bcc Cs / SCAN / calculated band gap: 0.00 eV; vs measured: band gap = 0 eV (bcc, a metal, no gap)